CdI2-type HfS2, (0001) biaxial strain, ε = -1.5% / PBE+D3(BJ) / frequency of the lowest Γ-point optical mode (negative values denote imaginary frequencies): 153.5 cm⁻¹ / average high-frequency dielectric constant: 9.585 / static refractive index n(0) averaged over directions: 3.096; vs experiment: unstrained HfS2 (CdI2 type, P-3m1): electronic permittivity = 6.2 (in the basal plane, 298 K, infrared reflectance); unstrained HfS2 (P-3m1): refractive index = 2.49